Simulation summary

When a pair made of a lanthanum atom occupying a hafnium lattice site and a fluorine atom occupying an oxygen lattice site in polar orthorhombic hafnium oxide (Pca21) (charge +1, spin 1/2, on the O site with 3 Hf at a mean 2.10 Å, about C1 symmetry, nucleus: Hf with 7 O at 2.03 to 2.26 Å, 4.01 Å from the atom with the most spin) is calculated with PBEsol on HSE06 geometries (remark: a lower, rearranged state exists; the electron may be partly the host's own; the isotropic part lacks core polarization), the isotropic component of the ¹⁷⁷Hf hyperfine tensor is 7.71 MHz and the ¹⁷⁷Hf anisotropic hyperfine parameter b (A∥ = a + 2b) is 5.22 MHz.